Computed values

- hexagonal BaBr2: r²SCAN+rVV10 formation energy per atom -2.56 eV atom⁻¹ [observed: BaBr2 (Pnma): formation enthalpy -755 kJ/mol (298 K)]
- Sc2Se3 [Fddd, no. 70]: r2SCAN static relative permittivity 21.3
- MgHgS2 [P-4m2]: r2SCAN (remark: signs depend on the cell's orientation) ionic contribution to the electro-optic coefficient r51 6.14 pm/V, ionic contribution to the electro-optic coefficient r13 2.16 pm/V
- YSc5N6 [C2/m, no. 12], n-type carriers: r²SCAN+SOC (remark: The undoped crystal's own electrons and holes change the coefficient by 10 μV/K or more up to 10¹⁹ per cm³ at 600 K and up to 10¹⁹ at 900 K, and the second set's often at heavier doping and lower temperature too. Those values hang on the gap, and on giving electrons and holes the same relaxation time. r2SCAN usually makes a gap too narrow. HSE06 gives these bands a gap of 0.94 eV) S at carrier concentration 1e+18 cm⁻³ and T = 900 K -116 uV/K, S at carrier concentration 1e+19 cm⁻³ and T = 900 K -220 uV/K, S at carrier concentration 1e+20 cm⁻³ and T = 900 K -207 uV/K, S at carrier concentration 1e+21 cm⁻³ and T = 900 K -69 uV/K
- Mg2TeSe [R3m]: r²SCAN+rVV10 E_above_hull 38 meV/atom, cohesive energy 3.42 eV atom⁻¹, volumetric mass density 3.58 g cm⁻³, heat of formation with spin-orbit effects included -1.207 eV atom⁻¹
- Cu2InGaTe4 [I-4, no. 82]: r²SCAN+rVV10 root-mean-square displacement of copper along the c axis at 298 K 0.127 angstrom, Cu RMS displacement ⊥ c at 298 K 0.131 angstrom, root-mean-square displacement of indium along the c axis at 298 K 0.116 angstrom, In RMS displacement ⊥ c at 298 K 0.116 angstrom, root-mean-square displacement of gallium along the c axis at 298 K 0.111 angstrom, Ga RMS displacement ⊥ c at 298 K 0.112 angstrom
- γ-Zn3(PO4)2 [P21/c], holes: r²SCAN+SOC S at carrier concentration 1e+18 cm⁻³ and T = 300 K 642 uV/K, S at carrier concentration 1e+19 cm⁻³ and T = 300 K 444 uV/K, S at carrier concentration 1e+20 cm⁻³ and T = 300 K 252 uV/K, S at carrier concentration 1e+21 cm⁻³ and T = 300 K 96 uV/K
- BaTi2O5 [Pnma, no. 62], Ba(3d5/2) photoemission peak: HSE06 binding energy relative to the valence band maximum 772.74 eV
- YPtAs [P63/mmc, no. 194]: r2SCAN percent expansion of the a axis for 1% volume expansion 0.20, axial strain εc (%) at a volume strain of 1% 0.61
- KZn2(BO3)Br2 [R32, no. 155]: r2SCAN frequency of the most intense IR-active phonon 1262 1/cm, absolute infrared intensity of the most intense band 2811 km/mol, combined IR intensity of all vibrational modes 4171 km/mol, max. polar LO freq. 1318 1/cm
- Ca2HfSnN4 [P2/m, no. 10]: r2SCAN electronic contribution to the dielectric constant 7.31, ionic contribution to the dielectric constant 37.7, refr. index 2.70, birefringence 0.308, below-gap reflectance 0.211, electronic polarizability 16.9 Å³ per formula unit
- Ba3Te2Se [P-3m1]: r2SCAN average static dielectric constant 11.6, mean polar phonon frequency 19 meV, mean phonon frequency 11 meV
- 1T-ZrTe2 [P-3m1], electrons: r²SCAN+SOC (remark: The undoped crystal's own electrons and holes change the coefficient by 10 μV/K or more up to 10²¹ per cm³ at 300 K, up to 10²¹ at 600 K and up to 10²¹ at 900 K, and the second set's often at heavier doping and lower temperature too. Those values hang on the overlap, and on giving electrons and holes the same relaxation time. r2SCAN can close a real gap. HSE06 gives these bands no gap) maximum S²σ/τ at 300 K 6.3 ×10¹⁰ W/(m K² s), maximum S²σ/τ at 600 K 17 ×10¹⁰ W/(m K² s), maximum S²σ/τ at 900 K 27 ×10¹⁰ W/(m K² s)
- Sr3P3N7 [P2/c, no. 13]: r2SCAN E_above_hull 0.0 meV/atom, cohesive energy 4.95 eV atom⁻¹, volumetric mass density 4.29 g cm⁻³
- Ca3Lu4O9 [R3]: r2SCAN max. polar LO freq. 672 1/cm
- (H3O)NO3 [Pna21, no. 33]: r²SCAN+rVV10 phonon free energy Fph(50 K) 180 meV/atom, phonon free energy Fph(100 K) 178 meV/atom, phonon free energy Fph(200 K) 171 meV/atom, phonon free energy Fph(298 K) 159 meV/atom, phonon free energy Fph(600 K) 102 meV/atom, phonon free energy Fph(1000 K) -14 meV/atom